OH-terminated α-quartz SiO2(0001) (geminal silanols, 9.7 OH/nm²), etch step (*O)SiF3 + H2S(g) → *OH + SiF3(SH)(g) (H2S breaking the last Si-O back bond; once the site has reacted with 1 HF), supercell cross-section 1.44 nm² | r2SCAN+rVV10 (remark: not checked against measurements) | adsorption energy before reaction (negative if bound) -0.45 eV | reaction energy (from the separated reactants to the separated products) 0.72 eV | reaction energy (from the separated reactants to the adsorbed products, before desorption) 0.22 eV | desorption energy of the gaseous product 0.50 eV
InGaZnO4 (amorphous, quench rate = 270 K/ps), Zn atom (bonded to 3 O; to 4 O without the defect; 2.34 Å from the defect) at an O vacancy holding two H (charge 0; as two H on metals; the missing O was bonded to 2 In, 1 Ga and 1 Zn; nearest metals Ga at 1.8 Å, In at 2.2 Å, In at 2.3 Å, Zn at 2.3 Å and In at 3.6 Å) | r²SCAN (remark: such values missed their lab check; a learned potential made the glass) | quadrupole coupling C_Q of ⁶⁷Zn 47.1 MHz | field-gradient asymmetry η 0.14